WSiC2 [Pmn21, #31], biaxially strained by +1.5% in the (010) plane
functional: LDA
density of states within about 0.2 eV of the Fermi level: 0.432 states/eV per atom

intermetallic Li6NiPb2 [P-62m, #189]
functional: MACE-MPA-0 (machine-learned potential)
shear modulus (Hill average): 13.08 GPa
Young's modulus (Hill average): 33.90 GPa
elastic constant C11: 52.58 GPa
elastic constant C12: 13.91 GPa
elastic constant C13: 16.50 GPa
elastic constant C33: 50.34 GPa